Computed values

RbCuC2 [P42/mmc] / rSCAN / formation energy: 0.20 eV per atom
TaW2Mo3 [I4/mmm] / HSE06 hybrid DFT / formation energy: -0.12 eV per atom
Ba3La6CoCu2 [P-31m] / HSE06 hybrid DFT / formation energy: 0.10 eV per atom
PbZn2SnSe4 [Pmmm] / HSE06 hybrid DFT (remark: doubtful: it includes the strain energy of another functional's geometry) / formation energy: -0.40 eV per atom